an optimally tuned hybrid (PBE-based, with a spin-orbit correction) run on K4W2O6S2·3H2O (C2/c) finished: calculated difference between the minimum direct gap and the fundamental gap with the optimally tuned hybrid functional = 0.02 eV
an optimally tuned hybrid (PBE-based, with a spin-orbit correction) run on CaMgP2Se6 (P-31c) finished: calculated difference between the minimum direct gap and the fundamental gap with the optimally tuned hybrid functional = 0.00 eV
an optimally tuned hybrid (PBE-based) run on delta-K3AlF6 finished: calculated difference between the minimum direct gap and the fundamental gap with the optimally tuned hybrid functional = 0.00 eV, tuned short-range exact-exchange admixture = 47.2 %, Wannier spread Ω of the orbital used for tuning = 0.61 Å²
an optimally tuned hybrid (PBE-based, with a spin-orbit correction) run on LaOSe (Cmce) finished: calculated difference between the minimum direct gap and the fundamental gap with the optimally tuned hybrid functional = 0.90 eV
an optimally tuned hybrid (PBE-based) run on LiBePO4 (I-4) finished: calculated difference between the minimum direct gap and the fundamental gap with the optimally tuned hybrid functional = 0.54 eV, tuned short-range exact-exchange admixture = 37.5 %, Wannier spread Ω of the orbital used for tuning = 1.67 Å²
an optimally tuned hybrid (PBE-based, with a spin-orbit correction) run on SrSiTeO6 (P312) finished: calculated difference between the minimum direct gap and the fundamental gap with the optimally tuned hybrid functional = 0.17 eV
an optimally tuned hybrid (PBE-based, with a spin-orbit correction) run on LuHfSbO6 (P2/c) finished: calculated difference between the minimum direct gap and the fundamental gap with the optimally tuned hybrid functional = 0.00 eV
an optimally tuned hybrid (PBE-based, with a spin-orbit correction) run on ordered K0.5Na0.5AgCO3 (Cm) finished: calculated difference between the minimum direct gap and the fundamental gap with the optimally tuned hybrid functional = 0.06 eV
an optimally tuned hybrid (PBE-based, with a spin-orbit correction) run on thallium lead fluoride Tl3PbF5 (P4/nmm) finished: calculated difference between the minimum direct gap and the fundamental gap with the optimally tuned hybrid functional = 0.11 eV
an optimally tuned hybrid (PBE-based, with a spin-orbit correction) run on Ba2SrTeO6 (R-3) finished: calculated difference between the minimum direct gap and the fundamental gap with the optimally tuned hybrid functional = 0.12 eV
an optimally tuned hybrid (PBE-based, with a spin-orbit correction) run on elpasolite Cs2NaYCl6 finished: calculated difference between the minimum direct gap and the fundamental gap with the optimally tuned hybrid functional = 0.00 eV
an optimally tuned hybrid (PBE-based, with a spin-orbit correction) run on Sr2Sn(OH)8 (P2_1/c) finished: calculated difference between the minimum direct gap and the fundamental gap with the optimally tuned hybrid functional = 0.00 eV
an optimally tuned hybrid (PBE-based, with a spin-orbit correction) run on PbSn2BrF5 (Cm) finished: calculated difference between the minimum direct gap and the fundamental gap with the optimally tuned hybrid functional = 0.34 eV
an optimally tuned hybrid (PBE-based, with a spin-orbit correction) run on AuCN (P6mm) finished: calculated difference between the minimum direct gap and the fundamental gap with the optimally tuned hybrid functional = 0.34 eV
an optimally tuned hybrid (PBE-based, with a spin-orbit correction) run on CaGaSiN3 (Cc) finished: calculated difference between the minimum direct gap and the fundamental gap with the optimally tuned hybrid functional = 0.12 eV
an optimally tuned hybrid (PBE-based, with a spin-orbit correction) run on zinc-blende ZnSe finished: calculated difference between the minimum direct gap and the fundamental gap with the optimally tuned hybrid functional = 0.00 eV
an optimally tuned hybrid (PBE-based, with a spin-orbit correction) run on cesium lead fluoride Cs2PbF6 (Fm-3m) finished: calculated difference between the minimum direct gap and the fundamental gap with the optimally tuned hybrid functional = 0.00 eV
an optimally tuned hybrid (PBE-based, with a spin-orbit correction) run on MgZnBe4N4 (R3m) finished: calculated difference between the minimum direct gap and the fundamental gap with the optimally tuned hybrid functional = 0.65 eV
an optimally tuned hybrid (PBE-based, with a spin-orbit correction) run on CsMgI3 (Pm-3m) finished: calculated difference between the minimum direct gap and the fundamental gap with the optimally tuned hybrid functional = 0.28 eV
an optimally tuned hybrid (PBE-based, with a spin-orbit correction) run on lead selenide PbSe (R-3) finished: calculated difference between the minimum direct gap and the fundamental gap with the optimally tuned hybrid functional = 0.09 eV
an optimally tuned hybrid (PBE-based, with a spin-orbit correction) run on Hg3(AsO4)I (Pc) finished: calculated difference between the minimum direct gap and the fundamental gap with the optimally tuned hybrid functional = 0.08 eV
an optimally tuned hybrid (PBE-based, with a spin-orbit correction) run on calcium magnesium cadmium arsenide CaMgCdAs2 (P3m1) finished: calculated difference between the minimum direct gap and the fundamental gap with the optimally tuned hybrid functional = 0.00 eV
an optimally tuned hybrid (PBE-based, with a spin-orbit correction) run on KH2AsO4 (I-42d) finished: calculated difference between the minimum direct gap and the fundamental gap with the optimally tuned hybrid functional = 0.02 eV
an optimally tuned hybrid (PBE-based, with a spin-orbit correction) run on MgPo (P63mc) finished: calculated difference between the minimum direct gap and the fundamental gap with the optimally tuned hybrid functional = 0.00 eV
an optimally tuned hybrid (PBE-based, with a spin-orbit correction) run on NaCl-type AgI finished: calculated difference between the minimum direct gap and the fundamental gap with the optimally tuned hybrid functional = 1.81 eV
an optimally tuned hybrid (PBE-based, with a spin-orbit correction) run on LiTlZn2Te4 (I-42m) finished: calculated difference between the minimum direct gap and the fundamental gap with the optimally tuned hybrid functional = 0.04 eV
an optimally tuned hybrid (PBE-based) run on β-Li3VO4 finished: calculated difference between the minimum direct gap and the fundamental gap with the optimally tuned hybrid functional = 0.07 eV, tuned short-range exact-exchange admixture = 25.9 %, Wannier spread Ω of the orbital used for tuning = 0.99 Å²
an optimally tuned hybrid (PBE-based, with a spin-orbit correction) run on calcium tantalum oxide Ca3Ta2O8 (P1) finished: calculated difference between the minimum direct gap and the fundamental gap with the optimally tuned hybrid functional = 0.02 eV
an optimally tuned hybrid (PBE-based, with a spin-orbit correction) run on cubic perovskite BaZrO3 finished: calculated difference between the minimum direct gap and the fundamental gap with the optimally tuned hybrid functional = 0.22 eV
an optimally tuned hybrid (PBE-based, with a spin-orbit correction) run on Rb2K4O3 (P-3m1) finished: calculated difference between the minimum direct gap and the fundamental gap with the optimally tuned hybrid functional = 0.34 eV
an optimally tuned hybrid (PBE-based, with a spin-orbit correction) run on AsIO6 (R-3) finished: calculated difference between the minimum direct gap and the fundamental gap with the optimally tuned hybrid functional = 0.06 eV
an optimally tuned hybrid (PBE-based, with a spin-orbit correction) run on potassium lithium molybdenum oxide KLiMoO4 (P2_13) finished: calculated difference between the minimum direct gap and the fundamental gap with the optimally tuned hybrid functional = 0.01 eV